DFT results

Li₃Tl₃CdI₈ (R3̄m)
functional: r2SCAN+rVV10
calculated minimum direct band gap: 2.36 eV
bandgap calculated with spin–orbit coupling (SOC): 1.93 eV

Sc₄AuSnN₂ (P6̄m2)
functional: DFT (r2SCAN)
Vzz(Sn): -36.4 ×10²¹ V/m²
quadrupole asymmetry parameter for tin: 0.00
Vzz(N): 0.08 ×10²¹ V/m²
quadrupole asymmetry parameter for nitrogen: 0.00
absolute value of the nuclear quadrupole coupling constant of nitrogen: 0.041 MHz
maximum nitrogen nuclear quadrupole resonance (NQR) frequency: 0.030 MHz

BiS₂ (C2/m)
functional: r2SCAN+rVV10
elastic stiffness C44: 5.5 GPa
elastic stiffness C55: 9.3 GPa
elastic stiffness C66: 16.2 GPa
elastic stiffness C15: -1.8 GPa
elastic stiffness C25: 1.1 GPa
elastic stiffness C35: -7.7 GPa

SrCaSiO₄ (P2₁/m)
functional: DFT (r2SCAN)
elastic stiffness C11: 148 GPa
elastic stiffness C12: 34.8 GPa
elastic stiffness C13: 65.6 GPa
elastic stiffness C22: 105 GPa
elastic stiffness C23: 42.4 GPa
elastic stiffness C33: 181 GPa